First-principles data

formula  symmetry  system  functional  remark  result
sapphire (Al$_{2}$O$_{3}$)  -  Si$_\text{i}$, in the growth that favours it most, with chemical potentials relative to the elements of 0 eV for Si  r2SCAN with HSE06 band edges  a lower state may be missing; an unsure finite-size correction; not checked against measurements  E$_{f}$(q = +4, E$_{F}$ = E$_{VBM}$) -9.80 eV; E$_{f}$(q = +3, E$_{F}$ = E$_{VBM}$) -5.80 eV; E$_{f}$(q = -4, E$_{F}$ = E$_{VBM}$) 41.29 eV; defect formation energy with E$_{F}$ halfway between the VBM and CBM 6.37 eV
wurtzite GaN  -  Pd$_\text{Ga}$, with the pure elements as reservoirs  r2SCAN with HSE06 band edges  not checked against measurements  defect formation energy with E$_{F}$ halfway between the VBM and CBM 5.22 eV; thermodynamically stable charge state at E$_{F}$ = E$_{VBM}$ + E$_{g}$/2 0.00 e
amorphous oxide with a metal composition of In:Ga:Zn = 2:1:1  -  In atom (bonded to 5 O and 1 H; to 6 O without the defect; 2.25 Å from the defect) at an O vacancy holding two H (charge 0; as two H on metals; the missing O was bonded to 3 In and 1 Zn; nearest metals In at 2.0 Å, In at 2.2 Å, In at 2.3 Å, Zn at 3.1 Å and Ga at 3.6 Å)  r²SCAN  such values missed their lab check, which had only other elements; a learned potential made the glass  QCC C_Q for In-115 141 MHz; electric field gradient asymmetry parameter 0.45
reaction cyclo[CCCHCHCH]* → CCHCHCHC* on Si-terminated ZrSi2(021) (axes c < a < b)  -  -  r2SCAN+rVV10//rev-vdW-DF2  not checked against measurements  reaction energy with each species adsorbed separately 0.83 eV
β-Si$_{3}$N$_{4}$ (0001) with surface densities of 6.0 nm⁻² for NH$_{2}$ and 6.0 nm⁻² for NH  -  F atom (in F4H2MoN; bonded to Mo; accepting an H bond from N; one of 3 alike) of the adsorbed product of the step N-MoF5* + NH3 → N-MoF4(NH2)* + HF (earlier: MoF6 binds at N-H and loses F as HF), coverage 0.67 per nm²  r2SCAN ΔSCF on r2SCAN+rVV10 geometries  not checked against measurements; the product may have lower forms  F 1s core-level shift with respect to Mo-bound F in gaseous MoF$_{6}$ -5.41 eV; F 1s BE shift, initial-state part (reference: F bonded to Mo in gas-phase MoF$_{6}$) -4.26 eV; core-hole screening part of the F 1s CLS relative to F bonded to Mo in an isolated MoF$_{6}$ molecule -1.15 eV
aqueous-phase deprotonation step [Ru(HO$_{2}$)(OH)$_{3}$(H$_{2}$O)$_{2}$] → [Ru(HO$_{2}$)(OH)$_{4}$(H$_{2}$O)]⁻ + H⁺  -  ligand, in any protonation state: peroxide  ωB97M-V/SMD//B3LYP-D4 with 12 explicit outer waters  this method missed its lab check; the method's mean absolute error on like measurements is 1.6 log units  pK_a at 25 °C 6.0; standard reaction Gibbs energy at 25 °C 34.3 kJ/mol
bare Cu(111) slab  -  surface Cu atom (bonded to 9 Cu, and to Mo of the adsorbate; 0.1 Å below the adsorbate-free surface's top heavy atom; one of 2 alike) beside the adsorbed product of the step MoCl3* → MoCl2* + Cl* (earlier: MoCl5 dissociates at its bond to Cl, then the fragment gives Cl to the face), coverage 1.14 per nm²  r2SCAN+rVV10  the product may have lower forms  shortest Cu–Cu bond length 2.44 angstrom; upper end of the Cu–Cu bond-length range 2.57 angstrom; surface–adsorbate Cu–Mo bond length 2.50 angstrom
O$_{2}$ occupying one S site in an unsupported 1T-phase SnS$_{2}$ monolayer  -  -  r2SCAN+rVV10  not checked against measurements  E$_{f}$ (q = 0) relative to O$_{2}$ gas and α-S -2.45 eV
F-loss channel forming CFBr⁻ in DEA to gaseous CF$_{2}$Br  -  -  B2GP-PLYP-D3(BJ)//ωB97X-D3(BJ)  not checked against measurements  0 K thermochemical limit for the reaction 2.70 eV
neutral Sc atom interacting with a neutral Br atom in vacuum  -  lowest electronic state found, relative to the separate atoms  scalar-relativistic MP2  not checked against measurements  pair potential V(r) at r = 0.6 Å 730.7 eV; pair potential V(r) at r = 0.7 Å 451.1 eV; pair potential V(r) at r = 0.8 Å 291.3 eV; pair potential V(r) at r = 0.9 Å 189.9 eV; pair potential V(r) at r = 1 Å 124.2 eV; pair potential V(r) at r = 1.2 Å 55.18 eV
amorphous Si$_{40}$O$_{40}$N$_{18}$C$_{10}$H$_{14}$ cell representing SiOCN with 11 at.% H  -  reaction Si-C + HF → Si-F + H-C of one molecule with one Si-C bond, at one 1.86 Å bond picked as typical, with the attacked Si bonded to 2 O, 1 N and 1 C, and the leaving C to 2 H and 2 Si at angles of 109°, 110° and 112° to the bond, at the transition state  r2SCAN+rVV10  the glass is a bond-switching model  imaginary normal-mode frequency with the remainder of the glass matrix immobilized 651 cm^-1; d(Si–C) between the attacked and leaving atoms 2.07 angstrom; distance of the molecule's fluorine atom from the attacked silicon atom 1.93 angstrom; F(molecule)–H(transferred) distance 1.21 angstrom; C···H distance (leaving atom to transferred atom) 1.30 angstrom
o-HfO$_{2}$  Pca2$_{1}$  C$_\text{Hf}$  r2SCAN with HSE06 band edges  the carriers may be the host's own; a charge may not be stable; the host's gap may be too narrow; the carriers probably lie mostly on the host's atoms  charge-state transition level (4+/3+) referenced to the VBM 0.39 eV; charge-state transition level (4+/3+) under the CBM 5.70 eV
interstitial Cu in amorphous MgAl$_{2}$O$_{4}$  -  charge 0, mean over cells  r²SCAN  a learned potential made the glass; charge or spin leaves the guest in some cells  Bader charge of copper (Cu) at the saddle point of the diffusion hop 0.50 e; N↑ − N↓ at the saddle point of migration 1 Bohr magnetons; closest-atom distance from Cu in the transition-state configuration for migration 1.85 angstrom; elastic strain energy of the glass network at the migration transition state 2.96 eV
the transition state in the aqueous oxidation of the Ge-Ge bond of GeH2(GeH3)-GeH3 (a cluster model of germanium) by H2O2 with H3O⁺  -  3 further explicit waters, etchant at 1 mol/L, its parts already together, one-step oxidation; at this point: 2 Ge-O bonds form, Ge-Ge breaks, O-O breaks and H transfer  B3LYP-D4/C-PCM  -  internuclear distance of the scissile Ge–Ge bond to the leaving group 2.567 angstrom; imaginary frequency magnitude 559 cm^-1; length of the forming Ge–O bond 2.484 angstrom; angle between the incoming and leaving groups at the reaction center 59 deg
the gas-phase dissociation In(O)H⁺ → InO⁺ (as loosely held pieces) + H  -  -  ωB97M-V//ωB97X-D3(BJ)  not checked against measurements  energy change on dissociation at 0 K 2.40 eV
gas-phase reaction V(NEt2)4 + H2O → V(NEt2)3(OH) + HNEt2  -  -  PBE0-D3(BJ)  not checked against measurements; the barrier from the reactants' complex may be much higher  Δ‡H (one step, 298 K, from separated reactants) 27.6 kJ/mol; entropic term ΔS‡ of the one-step barrier at 298 K and 1 bar, measured from separated reactants -179 J/(mol K)
amorphous TiO$_{2}$ with 4.1 OH/nm²  -  HfCl4 adsorbed on a full inhibitor layer of ethanol (bound by EtOH + OH* → C2H5O* + H2O; 4.1 per nm²), less one molecule per cell,, 1.46 nm² cell  r2SCAN+rVV10  not checked against measurements; includes a rearrangement of the surface; one patch of a glass that a learned potential made  molecular E$_{ads}$, negative for exothermic adsorption -2.10 eV
ZrAl  Cmcm  0.2 at.% excess Al  r2SCAN + transition-state theory with r2SCAN vibrations  this method missed its lab check on diffusion in compounds; a lower path may exist  E$_{a}$ of the formula-unit net-transport diffusivity (not tracer) at 300 °C, ∥ c 3.74 eV; common logarithm of the c-axis net-transport diffusivity (not the tracer value) of whole formula units in cm²/s at 100 °C -53.4; common logarithm of the c-axis net-transport diffusivity (not the tracer value) of whole formula units in cm²/s at 300 °C -36.1; common logarithm of the c-axis net-transport diffusivity (not the tracer value) of whole formula units in cm²/s at 400 °C -31.1; pre-exponential factor of the net-transport (non-tracer) diffusion coefficient of whole formula units along the c axis 0.0006 cm²/s; c-axis activation volume for net diffusive transport of whole formula units (not tracer diffusion) 0.94 atomic volumes
amorphous oxide with a metal composition of In:Ga:Zn = 1:3:2  -  Zn atom (bonded to 4 O; 3.90 Å from the defect) at an O vacancy (charge +2; the missing O was bonded to 1 In, 1 Ga and 2 Zn; nearest metals In at 2.4 Å, Zn at 2.5 Å, Zn at 2.8 Å, Ga at 3.0 Å and Ga at 3.3 Å)  r²SCAN  such values missed their lab check; a learned potential made the glass  ⁶⁷Zn C_Q 22.7 MHz; electric field gradient asymmetry parameter 0.29
amorphous In-Zn oxide (In:Zn = 1:2)  -  O atom (bonded to 1 In and 3 Zn; 2.62 Å from the defect) at an O vacancy holding one H (charge +1; as H on metal; the missing O was bonded to 1 In and 3 Zn; nearest metals Zn at 1.6 Å, Zn at 2.3 Å, In at 2.3 Å, Zn at 2.9 Å and Zn at 3.6 Å)  HSE06 on r2SCAN geometries  such values missed their lab check; a learned potential made the glass; includes a lasting rearrangement of the glass  C_Q(¹⁷O) 1.28 MHz
t-ZrO$_{2}$  -  As$_\text{O}$, in the growth that favours it most, with chemical potentials relative to the elements of -0.21 eV for As and -4.35 eV for O  r2SCAN with HSE06 band edges  an unsure finite-size correction; not checked against measurements  E$_{f}$(q = +7, E$_{F}$ = E$_{VBM}$) -17.70 eV; E$_{f}$(q = +5, E$_{F}$ = E$_{VBM}$) -11.54 eV; defect formation energy with E$_{F}$ halfway between the VBM and CBM 2.28 eV
gas-phase abstraction Ru(CH3)Cp(CO)2 + H → Ru(CH2)Cp(CO)2 + H2  -  -  transition-state theory with Eckart tunneling on PW6B95-D3(BJ)//ωB97X-D3(BJ)  not checked against measurements  log10(k$_{∞}$/cm³ molecule⁻¹ s⁻¹) at 100 °C -13.0; log10(k$_{∞}$/cm³ molecule⁻¹ s⁻¹) at 200 °C -12.6; log10(k$_{∞}$/cm³ molecule⁻¹ s⁻¹) at 300 °C -12.2; log10(k$_{∞}$/cm³ molecule⁻¹ s⁻¹) at 400 °C -11.9
oxygen vacancy in TiN(001)/a-HfO$_{2}$/TiN(001) stack with 5.2 extra O atoms per nm²  -  2.1 Å from the electrode's outer plane at interface 1, at a site bonded to 1 Hf + 1 Ti, 8.6×10¹³ per cm²  LAK  one site in one model; only its sign was checked against measurements  change in electron barrier height, ΔΦ$_{B}$,n (positive = higher EWF) -0.24 eV
adsorbed AlH$_{2}$Cl on Al/Co-terminated CoAl(110)  -  -  rev-vdW-DF2  -  nearest-neighbour Al_ads–Co_surf distance 2.32 angstrom; shortest bond between an Al atom of the adsorbate and an Al atom of the surface 2.79 angstrom; nearest-neighbour H_ads–Co_surf distance 1.53 angstrom; adsorbate Al–Cl bond length 2.10 angstrom; adsorbate Al–H bond length 2.01 angstrom
CH$_{3}$NH/Al$_{3}$Ta(110) (Al-terminated)  -  -  rev-vdW-DF2  this method missed its lab check  formation energy relative to CH$_{4}$(g), NH$_{3}$(g) and H$_{2}$(g) -0.31 eV
bare TiN(100)  -  reaction AlMe3 → AlMe2* + Me* (dissociative adsorption), 1.16 nm² cell  r2SCAN+rVV10  its electronic state is in doubt  zero-point energy correction to the activation energy from the adsorbed state -0.05 eV; ΔE$_{ZPE}$ of the TS with respect to the separated reactants -0.02 eV; ZPE correction to the adsorption energy of the unreacted adsorbed state 0.04 eV; change in the product's energy relative to the separated reactants on including ZPE -0.01 eV
CHCHCHC adsorbed on Si-terminated tetragonal MoSi2(112)  -  -  rev-vdW-DF2  -  nearest-neighbour C_ads–Si_surf distance 1.86 angstrom; nearest-neighbour C_ads–Mo_surf distance 2.29 angstrom; maximum C-C bond length within the adsorbate 1.49 angstrom; max. C-H bond length (adsorbate) 1.10 angstrom
an isolated pair of neutral Ca and Tl atoms  -  lowest electronic state found, head-on collision, by centre-of-mass energy  scalar-relativistic ωB97M-V  not checked against measurements  minimum interatomic separation R$_{min}$ in a collision at 300 eV 0.885 angstrom; minimum interatomic separation R$_{min}$ in a collision at 1000 eV 0.642 angstrom; minimum interatomic separation R$_{min}$ in a collision at 3000 eV 0.4521 angstrom
gas-phase reaction PH2(iBu) → PH3 + Me2C=CH2  -  -  ωB97M-V//PBE0-D3(BJ)  not checked against measurements  reaction enthalpy at 298 K 78.2 kJ/mol; ΔG$_{r}$ at 298 K and 1 bar 34 kJ/mol; ΔG$_{r}$ at 500 K and 1 bar 3 kJ/mol; ΔG$_{r}$ at 700 K and 1 bar -27 kJ/mol
gas-phase reaction NbCl4(NHtBu) → NbCl4 + NHtBu  -  -  a collision-limit estimate on CCSD(T)//PBE0-D3(BJ)  not checked against measurements  log10 of an upper bound on the high-pressure rate constant in s⁻¹ at 200 °C -9.6; log10 of an upper bound on the high-pressure rate constant in s⁻¹ at 300 °C -4.4; log10 of an upper bound on the high-pressure rate constant in s⁻¹ at 400 °C -0.8
gas-phase silyl group transfer between AlCl3 and SiHCl3 producing Al(SiCl3)Cl2 and HCl  -  -  CCSD(T)//ωB97X-D3(BJ)  not checked against measurements  enthalpy of reaction at 298 K 148.0 kJ/mol
Cu substituting for Al at the Σ3 (111)[1$\bar{1}$0] symmetric tilt grain boundary in CsCl-type RuAl  -  1.62 solute atoms per nm²  PBEsol  not checked against measurements  E$_{seg}$ at the most stable site vs. the same site type in bulk RuAl (negative if bound) -0.53 eV